[GW (G0W0 from PBE)] rutile SnO2: calculated minimum direct band gap = 1.999 eV; vs experiment: band gap 3.59 eV (rutile, direct forbidden)
[DFT (PBEsol)] TiSiO4 (Cmmm, orthorhombic): bulk modulus K = 256 GPa
[DFT (PBEsol)] GaAl2Sb3 (P3m1, trigonal), P = 4 GPa (remark: without LO-TO splitting): highest-frequency Γ mode without LO–TO splitting = 347 cm⁻¹
[PET-MAD-S 1.6 (machine-learned potential)] HfNbGe4 (F222, orthorhombic): polycrystalline shear modulus in the Voigt-Reuss-Hill approximation = 92.25 GPa, Hill Young's modulus EH = 221.6 GPa, isotropic Poisson ratio (VRH) = 0.201, aggregate compressional wave velocity VP = 5.159 km/s, transverse elastic wave velocity in the polycrystal = 3.154 km/s, elastic-constant Debye temperature TD = 405.1 K